RPBE predicts that substitutional Cu on Ni sites at the Σ3 (112)[1-10] STGB in CsCl-structured NiAl (1.24 solute atoms per nm²) (remark: not checked against measurements) has a ΔE_seg, most stable site, referenced to the like site in bulk NiAl (negative for binding) of -0.13 eV.